DFT results

* Ga<sub>2</sub>InBP<sub>4</sub> (space group Pm): r2SCANh (remark: doubtful: it includes the strain energy of another functional's geometry) energy of mixing from Ga3BP4 and In3BP4 in the Pmm2 structure 25.97 meV/atom